Computed values

## cleavage of hydrogen from surface-bound CH3C(CH2)NC(CH3)NCH(CH2)CH2, with CH2CH(CH2)NC(CH3)NC(CH2)CH2 and H both staying adsorbed, on NiAl(100) terminated by aluminum
harmonic transition-state theory on optB88-vdW//rev-vdW-DF2 results
remark: the same calculation in rev-vdW-DF2 missed its lab check on barriers
log10 of the forward rate constant in s⁻¹ (200 °C): 7.1
log10 of the forward rate constant in s⁻¹ (300 °C): 8.2
log10 of the forward rate constant in s⁻¹ (400 °C): 8.9
log10 of the backward rate constant in s⁻¹ (300 °C, per site at unit coverages): 2.5

## the reaction Rh(hfac)(CO)2* → Rh(CO)2* + hfac* on Rh(211) precovered with 5.6 Al per nm², 1.78 nm² cell, hfac: hexafluoroacetylacetonate
harmonic transition-state theory on rev-vdW-DF2 results
remark: this method missed its lab check on clean surfaces' barriers; it may split as it lands; may be too fast, as any rise to the separated fragments isn't counted; DFT didn't follow the whole path
log10 of the forward rate constant in s⁻¹ (200 °C): -7.3
log10 of the forward rate constant in s⁻¹ (300 °C): -3.7
log10 of the forward rate constant in s⁻¹ (400 °C): -1.1

## *CH3CH2I → *CH3CHI + *H on Mo(110) predosed with fluorine to 10.7 atoms nm⁻², simulation cell of 1.12 nm² in the surface plane
harmonic transition-state theory on rev-vdW-DF2 results
remark: this method missed its lab check on clean surfaces' barriers; the layer has a lower arrangement that the search missed; the layer rearranges into a higher form than its reference, and a lower one may exist
log10 of the forward rate constant in s⁻¹ (200 °C): 0.5
log10 of the forward rate constant in s⁻¹ (300 °C): 2.5
log10 of the forward rate constant in s⁻¹ (400 °C): 3.9

## Al(CH2CHCH2)(C2H5)2(a) → Al(C2H5)2(a) + CH2CHCH2(a) at the Al-terminated Ni2Al3(10-11) surface
harmonic transition-state theory on r2SCAN+rVV10//rev-vdW-DF2 results
remark: the same calculation in rev-vdW-DF2 missed its lab check on barriers
log10 of the forward rate constant in s⁻¹ (200 °C): 11.5
log10 of the forward rate constant in s⁻¹ (300 °C): 11.7
log10 of the forward rate constant in s⁻¹ (400 °C): 11.9
log10 of the backward rate constant in s⁻¹ (300 °C, per site at unit coverages): 7.7
log10 of the reaction probability per collision from the gas (300 °C): 0.0

## reaction Cu(hfac)(vtms)* → Cu(vtms)* + hfac* on Al-terminated θ-CuAl2(001) precovered with 13.7 H per nm², 1.83 nm² cell, hfac: hexafluoroacetylacetonate, vtms: vinyltrimethylsilane, SiC5H12
harmonic transition-state theory on r2SCAN+rVV10//rev-vdW-DF2 results
remark: the same calculation in rev-vdW-DF2 missed its lab check on clean surfaces' barriers; the surface itself rearranges; the layer rearranges into a higher form than its reference, and a lower one may exist; it may split as it lands; may include a further rebuilding of the surface; may be too fast, as any rise to the separated fragments isn't counted
log10 of the forward rate constant in s⁻¹ (200 °C): 11.8
log10 of the forward rate constant in s⁻¹ (300 °C): 12.0
log10 of the forward rate constant in s⁻¹ (400 °C): 12.1

## the reaction Si3H8* + I* → SiH3SiH2SiH2* + HI* on Si-terminated HfSi(210) (axes b < c < a)
harmonic transition-state theory on RPBE//rev-vdW-DF2 results
remark: an adsorbate has partly split
log10 of the forward rate constant in s⁻¹ (200 °C, per site at unit coverages): 1.2
log10 of the forward rate constant in s⁻¹ (300 °C, per site at unit coverages): 3.2
log10 of the forward rate constant in s⁻¹ (400 °C, per site at unit coverages): 4.7
log10 of the backward rate constant in s⁻¹ (300 °C, per site at unit coverages): 11.6

## the reaction SiH2I2* → SiH2I* + I* on Si-terminated NbSi2(10-12) precovered with 13.7 Si per nm², 1.53 nm² cell
harmonic transition-state theory on r2SCAN+rVV10//rev-vdW-DF2 results
remark: the same calculation in rev-vdW-DF2 missed its lab check on clean surfaces' barriers; the layer has a lower arrangement that the search missed
log10 of the forward rate constant in s⁻¹ (200 °C): 9.7
log10 of the forward rate constant in s⁻¹ (300 °C): 10.2
log10 of the forward rate constant in s⁻¹ (400 °C): 10.5
log10 of the reaction probability per collision from the gas (300 °C): -1.5

## Ir(acac)3(ads) → Ir(acac)2(ads) + acac(ads) on CH3-precovered Ir(111) (3.7 CH3/nm²), 1.61 nm² cell, acac: acetylacetonate
harmonic transition-state theory on r2SCAN+rVV10//rev-vdW-DF2 results
remark: the same calculation in rev-vdW-DF2 missed its lab check on clean surfaces' barriers; DFT didn't follow the whole path; may be too fast, as any rise to the separated fragments isn't counted
log10 of the forward rate constant in s⁻¹ (200 °C): -2.2
log10 of the forward rate constant in s⁻¹ (300 °C): 0.6
log10 of the forward rate constant in s⁻¹ (400 °C): 2.5

## surface reaction HCOOH_ads → CHOH_ads + O_ads on Ru(10-15) with 8.9 × 10¹⁴ cm⁻² of preadsorbed CO, simulation cell of 1.35 nm² in the surface plane
harmonic transition-state theory on r2SCAN+rVV10//rev-vdW-DF2 results
remark: the same calculation in rev-vdW-DF2 missed its lab check on clean surfaces' barriers; the layer rearranges into a higher form than its reference, and a lower one may exist; the barrier may be too high, as the path starts above the reactants' lowest state; the search may have missed a lower arrangement of the layer
log10 of the forward rate constant in s⁻¹ (200 °C): -0.5
log10 of the forward rate constant in s⁻¹ (300 °C): 1.7
log10 of the forward rate constant in s⁻¹ (400 °C): 3.3
log10 of the backward rate constant in s⁻¹ (300 °C, per site at unit coverages): 5.0

## dissociation of adsorbed SiH3Cl into SiH3* and Cl* on Si-terminated NiSi2(111) bearing 1.7 PF3 per nm², simulation cell of 1.15 nm² in the surface plane
harmonic transition-state theory on r2SCAN+rVV10//rev-vdW-DF2 results
remark: the same calculation in rev-vdW-DF2 missed its lab check on clean surfaces' barriers; only an estimate, as no saddle converged
log10 of the forward rate constant in s⁻¹ (200 °C): 6.9
log10 of the forward rate constant in s⁻¹ (300 °C): 7.6
log10 of the forward rate constant in s⁻¹ (400 °C): 8.2

## decomposition of Mo(C6H6)2* to Mo(C6H6)* + C6H6* on t-MoSi2(112) with Si termination and a precoverage of 15.7 Si/nm², simulation cell of 1.65 nm² in the surface plane
harmonic transition-state theory on rev-vdW-DF2 results
remark: this method missed its lab check on clean surfaces' barriers; the search may have missed a lower arrangement of the layer; the layer is metastable; the path may rise further; only an estimate, as no saddle converged; may be too fast, as any rise to the separated fragments isn't counted
log10 of the forward rate constant in s⁻¹ (200 °C): 8.3
log10 of the forward rate constant in s⁻¹ (300 °C): 8.9
log10 of the forward rate constant in s⁻¹ (400 °C): 9.3
log10 of the reaction probability per collision from the gas (300 °C): 0.0

## reaction Ru(chd)(CO)3* → Ru(chd)(CO)2* + CO* on Al/Ru-terminated RuAl(110), chd: 1,3-cyclohexadiene
harmonic transition-state theory on rev-vdW-DF2 results
remark: this method missed its lab check on barriers; the barrier may be too low, as DFT didn't follow the whole path
log10 of the forward rate constant in s⁻¹ (200 °C): 10.5
log10 of the forward rate constant in s⁻¹ (300 °C): 11.0
log10 of the forward rate constant in s⁻¹ (400 °C): 11.3
log10 of the backward rate constant in s⁻¹ (300 °C, per site at unit coverages): 2.9
log10 of the reaction probability per collision from the gas (300 °C): 0.0